Computed values

Formula & System & Functional & Remark & Electric quadrupole coupling constant C_Q of the O-17 nucleus [MHz] & Asymmetry parameter η of the electric field gradient tensor \\
\hline
low-density amorphous structure of InGaZnO4 at 5.24 grams per cubic centimetre & O atom (bonded to 2 Ga and 2 Zn; to 2 Ga and 1 Zn without the defect; 2.90 Å from the defect) at an O vacancy (charge +2; the missing O was bonded to 1 In, 1 Ga and 1 Zn; nearest metals In at 1.8 Å, Zn at 2.1 Å, Ga at 2.5 Å, Zn at 2.8 Å and Zn at 3.1 Å) & DFT-r2SCAN & such values missed their lab check; a learned potential made the glass; includes a lasting rearrangement of the glass & -2.78 & 0.38 \\